Computed values

formula & symmetry & case & functional & PBEsol rms displacement of Sn along one axis at 298 K [angstrom] \\
\hline
ThSn2 & Cmcm & element: Sn & PBEsol, harmonic & 0.090 \\
ZrPtSn & Pnma & element: Sn & PBEsol, harmonic & 0.079 \\
Ti3Mo3Sn2B & P-62m & element: Sn & PBEsol, harmonic & 0.067 \\